According to r2SCAN molecular dynamics, a struck B lattice atom in BN (hexagonal BN structure, atom with 3 N neighbours, 192 atoms at 0 K, lattice from r2SCAN+rVV10, recoil direction [0.82 0.18 -1 0.92] (69° from a bond), passing 0.7 Å from the B atom 4.3 Å along the path) (remark: not checked against measurements) has a threshold displacement energy (for any lasting damage) of 34.2 eV and a threshold displacement energy (for a Frenkel pair, not necessarily of the struck atom) of 34.2 eV.
At the r2SCAN molecular dynamics level, a struck Al lattice atom in cubic AlSb (space group F4̄3m, cubic) (primary knock-on atom with 4 bonds to antimony, 0 K simulation cell of 144 atoms, launched roughly 3° off [1̄1̄1̄] and 68° from head-on toward a bonded neighbor, launch line passing 2.3 Å from the antimony atom 4.6 Å ahead) (remark: not checked against measurements; may depend on the cell's size, as an interstitial ended nearer an image of its vacancy) shows a threshold displacement energy (for any lasting damage) of 23.7 eV and a threshold displacement energy (for a Frenkel pair, not necessarily of the struck atom) of 23.7 eV.